Sn_Ga + H near the interface of amorphous Al2O3 on amorphous InGa3Zn2O8, 6.3 Å into the amorphous InGa3Zn2O8 from interface 1 by r²SCAN (remark: one site in one model; one charge is only metastable; includes a wider rearrangement of the stack; its depth differs with its charge; the same calculation in HSE06 missed its lab check) → transition level above valence band of amorphous InGa3Zn2O8 (+2/+1) 3.64 eV
an O vacancy with added N near the interface of amorphous HfO2 on amorphous InGa3Zn2O8, 2.0 Å into the amorphous HfO2 from interface 1 by HSE (remark: one site in one model; a metastable level; this method missed its lab check) → transition level above valence band of amorphous InGa3Zn2O8 (0/-1) 2.12 eV